First-principles data

strontium titanium osmium oxide Sr2TiOsO6 (space group Fm-3m) / DFT-PBEsol / average volume per atom: 12 Å³ per atom